First-principles data

At the r2SCAN+rVV10//rev-vdW-DF2 level, the dissociation of adsorbed HCO into adsorbed CH and O on Mo(321) (remark: the same calculation in rev-vdW-DF2 missed its lab check) shows an activation barrier relative to the adsorbed reactant of 0.26 eV. According to optB88-vdW//rev-vdW-DF2, the reaction chd* → cyclo[CH2CHCHCHCHCH]* + H* on Ru(0001) precovered with 9.8 O per nm² (1.02 nm² cell, chd: 1,3-cyclohexadiene) (remark: the same calculation in rev-vdW-DF2 missed its lab check on clean surfaces' barriers; the layer rearranges into a higher form than its reference, and a lower one may exist) has an activation barrier relative to the adsorbed reactant of 0.42 eV.